Calculated properties

* W3MoO8 [No. 221]: HISS bulk modulus 339 GPa